Simulation summary

DFT (r2SCAN) predicts that Zr at the Σ5 (310)[001] symmetric tilt grain boundary in fcc Cu (substituting for Cu 2.7 Å from the boundary plane, one solute atom per 0.81 nm²) (remark: this method missed its lab check) has an energy change on moving the solute from a substitutional site in bulk Cu to the segregation site of -0.31 eV.